Simulation summary

| crystal | symmetry | theory | result |
|---|---|---|---|
| FeO4ScZn | No. 91 | r2SCAN+U | density 4.84 g/cm³ |
| In2SrTe6W | No. 2 | r2SCAN meta-GGA | density 5.91 g/cm³; energy above competing phases 52 meV/atom; cohesive energy 3.45 eV/atom; states at Fermi level 0.02 per eV per atom |
| BaPbSn | No. 62 | r2SCAN+rVV10 | formation energy -0.65 eV per atom |
| Cr2Mn6Nb3Zr | No. 8 | r2SCAN meta-GGA | largest atomic moment 3.04 μB; magnetisation 0.00 T; size of the spin polarisation at Fermi level 0.00 % |
| Cd3SSb2 | No. 187 | rev-vdW-DF2 | density 5.55 g/cm³; energy above competing phases 147 meV/atom; states at Fermi level 0.25 per eV per atom |
| CuMnRbSe2 | No. 119 | r2SCAN meta-GGA | density 5.00 g/cm³; energy above competing phases -17 meV/atom; cohesive energy 3.55 eV/atom |
| LaO3Sr2 | No. 187 | r2SCAN meta-GGA | formation energy -2.91 eV per atom |
| B2In3Ir12W | No. 115 | r2SCAN meta-GGA | net magnetic moment 0.00 μB per atom |